Computed values

compound & space group & system & method & net spin magnetization integrated over the cell [Bohr magnetons] & largest local spin magnetic moment μ$_{spin}$ [Bohr magnetons] \\
\hline
MgZn3W4O16 & P2 & N substituting for O (site 8 of 8), 1 in 32 & LDA & 1 & 0.699 \\